Computed values

crystal & system & theory & remark & d$_{min}$(Co-Co) in the cluster [Å] & nearest-neighbour distance to surface Si [Å] & net Bader charge of the cluster [e] & total Hirshfeld spin moment of the cluster [μ_B] & cluster–support adhesion energy, E$_{adh}$ (gas-phase cluster fixed in the adsorbed geometry as reference, positive for binding) [eV] \\
\hline
Co_5 supported on CH$_{3}$-passivated Si(111), every top-layer Si atom capped by a single CH$_{3}$ & minimum-energy surface-parallel geometry & r2SCAN+rVV10 & may include a change of the surface itself; an atom lies within the surface; the lowest form lies wholly beneath the top layer; the flat form isn't level & 2.64 & 2.23 & -1.31 & 4.3 & 13.84 \\